| Crystal | Case | Method | Remark | Result |
|---|---|---|---|---|
| isolated slab with 3 metal-atom layers built from bulk ferroelectric Pca21 Hf0.5Zr0.5O2 in the (001) orientation | c as the polar axis, Hf and Zr alternating plane by plane, 1 by 2 supercell of area 53 Å² with 1 O²⁻ shifted to its positive face from its negative face | r2SCAN+rVV10 | not checked against measurements; it may have no barrier to the lower form; only metastable | effective coordination number in cation layer 1 (counted from the polarization's positive face) 4.7; effective coordination number in cation layer 2 (counted from the polarization's positive face) 6.5; effective coordination number in cation layer 3 (counted from the polarization's positive face) 5.1 |
| unsupported (110) slab of rutile GeO2 (space group P42/mnm) containing 4 cation layers | 2×1 supercell, 2 NH3 adsorbed on each surface per 36 Å² cell | r2SCAN+rVV10 | not checked against measurements | effective coordination number in cation layer 1 (counted from the surface, mean of both faces) 6.0; effective coordination number in cation layer 2 (counted from the surface, mean of both faces) 6.0 |
| isolated (11-20)-oriented La2O3 film with 8 cation layers, taken from the hexagonal P-3m1 structure | HF adsorbed on both surfaces at 2 per 41 Å² each, indexed to lattice parameters 3.9, 3.9 and 6.1 Å | r2SCAN+rVV10 | not checked against measurements | effective coordination number in cation layer 1 (counted from the surface, mean of both faces) 6.1; effective coordination number in cation layer 2 (counted from the surface, mean of both faces) 6.5; effective coordination number in cation layer 3 (counted from the surface, mean of both faces) 5.8; effective coordination number in cation layer 4 (counted from the surface, mean of both faces) 5.9 |
| a free-standing (110) film of 6 cation layers cut from tetragonal (P42/nmc) ZrO2 | indexed on a 3.6 × 3.6 × 5.2 Å cell, with 1 HCl taken up on each face per 26 Å² cell | r2SCAN+rVV10 | not checked against measurements; it may have no barrier to the lower form; sensitive to the arrangement of H; only metastable | effective coordination number in cation layer 1 (counted from the face with the higher vacuum level) 6.1; effective coordination number in cation layer 2 (counted from the face with the higher vacuum level) 6.5; effective coordination number in cation layer 3 (counted from the face with the higher vacuum level) 6.6; effective coordination number in cation layer 4 (counted from the face with the higher vacuum level) 6.7; effective coordination number in cation layer 5 (counted from the face with the higher vacuum level) 6.4; effective coordination number in cation layer 6 (counted from the face with the higher vacuum level) 6.1 |